Computed values

HSE06 hybrid DFT gives N on Si's site with added H near the interface of SiO2 on Si0.75Ge0.25(001) strained to Si (in the Si$_{0.75}$Ge$_{0.25}$, 2.4 Å away from interface 1) (remark: one site in one model; this method missed its lab check) a Fermi contact coupling of 29Si at the atom carrying the most spin, charge state -1 of -364.9 MHz.
HSE06 hybrid DFT gives V_Si plus added H close to the interface between Si$_{3}$N$_{4}$ and Si(001) (distance from interface 1 into the Si: 3.8 Å) (remark: one site in one model; the passivant doesn't stay bonded at the defect; its rebonding leaves an atom further out short of a bond; this method missed its lab check) a Fermi contact coupling of 29Si at the atom carrying the most spin, charge state +2 of -245.8 MHz.
HSE06 hybrid DFT predicts that interstitial O near the interfaces of the Hf$_{0.5}$Zr$_{0.5}$O$_{2}$/SiO$_{2}$ stack on Si(001) (0.6 Å into Si from interface 1, upper Si(001)/SiO$_{2}$ interface, 2 Si bonds at q = 0, 2 Si bonds at q = -2) (remark: one site in one model; its rebonding leaves an atom further out short of a bond; its depth differs with its charge; this method missed its lab check) has a Fermi contact coupling of 29Si at the atom carrying the most spin, charge state -1 of -259.1 MHz.